First-principles data

We ran r2SCAN on monoclinic MoW3Si8 (space group P2/m) (biaxial ε∥ = +3%, (010) plane) and found that its a-axis length is 4.651 Å, its b lattice parameter is 4.497 Å, its cell parameter along the c axis is 8.086 Å, its calculated density is 8.562 g/cc, its average nearest-neighbour interatomic distance is 2.606 Å and its shortest Mo–X distance (X in the first shell) is 2.606 Å.